In the lab, GaAs (F-43m) shows a formation enthalpy of -71 kJ/mol (298 K).
Task: estimate the r2SCAN result for 2H-gallium arsenide.
Answer: formation energy from the elements -0.4 eV per atom

Task: estimate the PBEsol result for manganese orthosilicate (Fd3̄m) (lattice parameters set to Co₂SiO₄ values) (remark: doubtful).
Answer: DOS within ~0.4 eV of EF 0.413 states/eV per atom and spin polarisation in the vicinity of the Fermi level 51.67 %

Q: What does PBEsol give for LaSb2 (Cmce) (+1.2% biaxial strain in the (001) plane) (remark: doubtful)?
A: The DOS within ~0.4 eV of EF is 0.422 states/eV per atom and the energy relative to the unstrained structure is 2.465 meV/atom.

Task: estimate the revPBE result for WNiSi (Amm2).
Answer: DOS within ~0.4 eV of EF 0.611 states/eV per atom

Q: What does HSE06 give for InAlAsSb (Pmm2)?
A: The calculated minimum vertical band gap is 0.759 eV.

Q: What does PBEsol give for a sheet of Si3GeSSe7?
A: The calculated E_gap is 0.0 eV.

Task: estimate the GFN1-xTB (tight binding) result for In₅Ga₂P₄As₃ (R3m).
Answer: V/N 26 Å³/atom

Task: estimate the PBEsol result for a sheet of SiV₂MoO₁₀ (uniaxial strain of +0.75% in the sheet plane, transverse to the shortest primitive vector).
Answer: E_vac − E_VBM 8.3 eV

Experiment gives CdTe (F-43m) a band gap of 1.47 eV (300 K).
Q: What does PBEsol give for cadmium telluride?
A: The calculated minimum vertical band gap is 0.644 eV.

Task: estimate the PBE+D3(BJ) result for Al2AsSb (P-4m2) (+2% uniaxial strain along [110]).
Answer: energy relative to the unstrained structure 2.012 meV/atom and uniaxial normal stress (compression negative) 1.292 GPa

Task: estimate the r2SCAN result for Pd4GeSi3 (Pm) (-1% biaxial strain in the (010) plane).
Answer: longest Pd bond length in the first coordination shell 2.973 angstrom and strain perpendicular to the (010) plane 1.329 %

Task: estimate the PBE result for a sheet of TaMoSe4 (+1.5% uniaxial strain in its plane, at right angles to a shortest lattice vector).
Answer: lattice parameter a 3.393 angstrom, cell parameter along the b axis 5.997 angstrom, average distance from each atom to its closest neighbor 2.572 angstrom, height difference Δz between the highest and lowest atoms 3.339 angstrom, minimum first-shell distance around Se 2.563 angstrom and longest Se bond length in the first coordination shell 2.612 angstrom